Calculated properties

YYbCl6 (C2)
functional: HSE06
theoretical monolayer band gap: 3.85 eV

WSe2 (P63/mmc)
functional: HSE06
theoretical monolayer band gap: 2.03 eV

UNa2I6 (R-3)
functional: HSE06
theoretical monolayer band gap: 2.83 eV

Bi2Se2S (R-3m)
functional: HSE06
theoretical monolayer band gap: 1.49 eV

ZnCoTeO3Br2 (Pccn)
functional: r²SCAN+U+rVV10
theoretical monolayer band gap: 3.47 eV
theoretical single-layer band gap including spin-orbit interaction: 3.41 eV

GeS (Pmma)
functional: HSE06
theoretical monolayer band gap: 0.97 eV

CuBiP2Se6 (P-31c)
functional: HSE06
theoretical monolayer band gap: 1.96 eV

AuBa6N2 (C2/m)
functional: r²SCAN+rVV10
theoretical monolayer band gap: 0.00 eV